Calculations on ZnO (hexagonal, P63mc) with 6.25% F occupancy on the O site (2.6×10²¹ cm⁻³) (neutral dopants in a periodic supercell, lattice constants fixed at the undoped r2SCAN values, 3m site symmetry) with DFT-r2SCAN (remark: not checked against measurements) yield a mean nearest-neighbor distance of F of 2.131 Å, a shortest nearest-neighbor distance of F of 2.116 Å, a longest nearest-neighbor distance of F of 2.178 Å, a displacement of F from the lattice site of 0.02 Å and a mean nearest-neighbor distance of the replaced atom in the undoped host of 1.973 Å.